r2SCAN+rVV10 predicts that trigonal MgCaNi$_2$P$_2$ [No. 164] has an atomic volume of 15.1 Å³ per atom.